HSE06 gives the (111) surface of Ag3ZnIn8 [Pm-3m] (3.8 Å film) (remark: doubtful: it includes the strain energy of another functional's geometry) a surface energy of 0.5 J/m².
r2SCAN gives trigonal NiRuSi [P3m1] a formation energy of -0.4 eV per atom.
PBEsol predicts that the point defect Nb_Ta in monoclinic C₄TaWZr₂ [P2/m] (1-in-4 replacement) has a substitution energy of 0.2 eV.
r2SCAN gives the point defect In_Pb (next to 6 Se) in monoclinic Pb₅Se₂Te₃ [C2/m] (1-in-15 replacement) a substitution energy of 0.7 eV.
HSE06 predicts that a (010)-oriented monoclinic AuPd₅ surface [C2/m] (16.6 Å thick film) has a work function of 4.7 eV.
PBEsol predicts that a (100)-oriented tetragonal GaGeLaPd₂ surface [P4/nmm] (4.3 Å thick film) has a surface energy of 1.3 J/m².
HSE06 gives the point defect v_Pt[0] in cubic CuPtSb [F4̄3m] (pure-element reservoirs, 24-atom supercell) (remark: doubtful: it includes the strain energy of another functional's geometry) a formation energy of 1.6 eV.
WC gives the (100) surface of CaFe2SiP [I4mm] (7.7 Å film) a work function of 3.6 eV.